With DFT-r2SCAN, we obtain for CoNi2Ga2Ge (P212121) a shear modulus G of 79 GPa and a Young's modulus of 206 GPa.

Calculations on LiCrO2 (Pnma) (temperature: 300, grain: 20) with Boltzmann equation in r²SCAN yield a mean relative phonon linewidth at 300 K (BTE, r2SCAN) of 1.18 % and a relative coherence contribution to the lattice thermal conductivity at 300 K (BTE, r2SCAN) of 3.00 %.

With DFT-r2SCAN, we obtain for BaSc2Te4 (Pnma) an enthalpy of formation of -1.66 eV atom⁻¹.

Measurements on MgTiO3 (R-3) find a band gap of 3.7 eV (geikielite). Calculations on geikielite (MgTiO3) (R-3) with DFT-r2SCAN yield a calculated band gap of 4.06 eV.

With DFT-r2SCAN, we obtain for Sc2TiO5 (Cmcm) a static k value of 21.2.

Calculations on Tl8Al6Si6O24ClF (P23) with DFT-r2SCAN yield an enthalpy of formation of -2.58 eV atom⁻¹.

With DFT-r2SCAN, we obtain for the (1 1 1) surface of Bi3Pt3O11 (Pn-3) an electron work function of 5.50 eV.

With DFT-HSE06, we obtain for Cd2Sn2SbP3 (C2) a calculated band gap of 0.80 eV.

With DFT-r2SCAN, we obtain for CuF2 (P42/mnm) a shear modulus G of 18 GPa and a Young's modulus of 49 GPa.

Calculations on NdMoN3 (Pna21) (temperature: 300) with DFT-r2SCAN yield a κL along the highest-κ direction at 300 K (r2SCAN, BTE) of 5.93 W/(m·K), a κL (avg., isotopically pure, 300 K, r2SCAN-BTE) of 5.29 W/(m·K), a proportion of heat-carrying phonon scattering due to four-phonon interactions in an r2SCAN BTE calculation at 300 K of 3.9 %, a phonon mean-free-path at a normalised accumulated thermal conductivity of 0.5 at 300 K (Peierls–Boltzmann equation, r²SCAN) of 58.7 nm, an a-axis lattice thermal conductivity at 300 K (r2SCAN, phonon BTE) of 4.05 W/(m·K) and a lattice thermal conductivity along the b axis at 300 K (BTE, r2SCAN) of 5.93 W/(m·K).

Calculations on MnGe7O16 (Cmmm) (temperature: 300) with DFT-r2SCAN yield a phonon mean-free-path at a normalised accumulated thermal conductivity of 0.5 at 300 K (Peierls–Boltzmann equation, r²SCAN) of 88.8 nm.

Calculations on Mo2Al2GeSi (P4mm) with DFT-r2SCAN yield an incompressibility of 175 GPa.